First-principles data

We ran DFT (PBE) on 3C-SiC (+1.2% uniaxial strain along [110]) (remark: doubtful: the result may have an error that comes from the set-up or the analysis) and found that its average electron effective mass is 0.30 mₑ. Experimentally, unstrained SiC (zincblende, F-43m) has an electron mass of 0.31 m_e. We ran DFT (PBEsol) on ZrVC$_{2}$ (P4/mmm, #123) and found that its average volume per atom is 10.8 A^3/atom.